{"formula": "(Ga, Sb) co-doped anatase TiO2 (2 Ga_Ti + 2 Sb_Ti in 8 f.u.)", "case": "energetically preferred among sampled configurations, mechanically free, P2 structure, axes a ≤ b of the anatase parent cell", "xc": "PBEsol on r2SCAN+rVV10 geometries", "remark": "this method missed its lab check", "optical permittivity along a": 5.12, "optical permittivity along b": 5.12, "optical permittivity along c": 5.16}
{"formula": "TiO2 in its anatase form", "case": "(001) thin film, -1% in-plane biaxial strain, I41/amd, ideal anatase cell setting with a ≤ b", "xc": "PBEsol on r2SCAN+rVV10 geometries", "remark": "this method missed its lab check", "optical permittivity along a": 6.85, "optical permittivity along b": 6.85, "optical permittivity along c": 6.21}
{"formula": "rutile TiO2 supercell (8 formula units) with 4 Te substituting for Ti", "case": "single quasi-random cell, stress σ = 0, SG P1, a ≤ b (ideal rutile axes)", "xc": "LDA", "remark": "the same calculation in PBEsol on the r2SCAN+rVV10 structure missed its lab check; functionals give different forms of the rutile cell", "optical permittivity along a": 6.51, "optical permittivity along b": 6.56, "optical permittivity along c": 8.39}
{"formula": "perovskite phase of CaTiO3", "case": "film orientation: (001), biaxial strain: -3%, SG: Pm, axes: pseudocubic, a ≤ b", "xc": "PBEsol on r2SCAN+rVV10 geometries", "remark": "this method missed its lab check", "optical permittivity along a": 6.13, "optical permittivity along b": 6.12, "optical permittivity along c": 5.59}